Task: estimate the r²SCAN result for Y6Al2N in Fm-3m, #225.
Answer: longitudinal sound velocity v_l (polycrystalline) 5.250 km s⁻¹, transverse sound velocity v_t of the polycrystalline aggregate 3.147 km s⁻¹ and Debye characteristic temperature from elastic data 356.5 K

Q: What does r²SCAN give for Cd2AgZn in Pm, #6?
A: The longitudinal sound velocity v_l (polycrystalline) is 3.233 km s⁻¹, the transverse sound velocity v_t of the polycrystalline aggregate is 1.239 km s⁻¹ and the Debye characteristic temperature from elastic data is 158.4 K.

Q: What does GGA-PBEsol give for Be4SO3 in Amm2, #38?
A: The longitudinal sound velocity v_l (polycrystalline) is 9.861 km s⁻¹, the transverse sound velocity v_t of the polycrystalline aggregate is 5.574 km s⁻¹ and the Debye characteristic temperature from elastic data is 892.9 K.

Q: What does GGA-PBEsol give for ordered CsZnAs0.75P0.25 in Imm2, #44?
A: The longitudinal sound velocity v_l (polycrystalline) is 3.622 km s⁻¹, the transverse sound velocity v_t of the polycrystalline aggregate is 2.158 km s⁻¹ and the Debye characteristic temperature from elastic data is 231.0 K.